Formula	Symmetry	Case	Theory	Electron affinity (EA) [eV]
tetragonal Ba2CuWO6	I4/mmm, no. 139	(112) face, top layer half a layer of O, then O, from the bulk band edges	r2SCAN	4.58